{"formula": "Mg3ZnSi4O12", "sg": "C2", "xc": "r2SCAN", "V/N [A^3/atom]": 14}
{"formula": "Mg2Zn2STe3", "sg": "Pm", "xc": "r2SCAN", "D_calc [g/cm³]": 4.334, "average nearest-neighbor distance [angstrom]": 2.566, "a [angstrom]": 7.422, "unit-cell parameter b [angstrom]": 4.307, "length of lattice vector c [angstrom]": 7.530, "lattice parameter β (conventional cell) [deg]": 109.0}
{"formula": "ordered In0.2Ga0.8P", "sg": "R3m", "xc": "PET-MAD-S 1.6+D3(BJ) (machine-learned potential)", "bulk modulus [GPa]": 78}
{"formula": "CaSrGaSi", "sg": "Amm2", "xc": "optB86b-vdW", "remark": "doubtful", "avg. Fermi velocity vF [10⁵ m/s]": 3.645}
{"formula": "Zn2In3", "sg": "P-3m1", "xc": "PBEsol", "mean density of states in a window of roughly ±0.2 eV centred on EF [states/eV per atom]": 0.393, "direction-averaged Drude plasma frequency [eV]": 8.427, "in-plane Drude plasma frequency [eV]": 7.956, "intraband plasma energy for polarisation parallel to the c axis [eV]": 9.297, "directionally averaged resistivity–mean free path product [10⁻¹⁶ Ω m²]": 9.244, "basal-plane resistivity scaling figure of merit (ρ0λ) [10⁻¹⁶ Ω m²]": 10.04}
{"formula": "Zn5CdS4Te2", "sg": "Cm", "xc": "HSE06", "mean Zn–neighbor distance (4 nearest neighbors) [angstrom]": 2.461, "mean Cd–neighbor distance (4 nearest neighbors) [angstrom]": 2.645}
{"formula": "BaCaHf2O6", "sg": "Imm2", "case": "on the lattice of SrCaHf2O6", "xc": "r2SCAN", "lowest zone-center optical phonon frequency (negative if imaginary) [cm^-1]": -68.80, "orientationally averaged electronic relative permittivity εr,∞": 4.241, "directionally averaged long-wavelength refractive index": 2.059}
{"formula": "TiIr", "sg": "Cmmm", "xc": "HSE06", "formation energy [eV/atom]": -1.1}